## C13H10N4O (P-1)
r2SCAN+rVV10 results
C 2p PDOS per atom integrated over occupied states: 2.6
normalized first moment of the occupied C 2p projected density of states about the VBM: -5.26 eV
H 1s PDOS per atom integrated over occupied states: 0.7
normalized first moment of the occupied H 1s projected density of states about the VBM: -5.78 eV
O 2p PDOS per atom integrated over occupied states: 4.6
normalized first moment of the occupied O 2p projected density of states about the VBM: -3.18 eV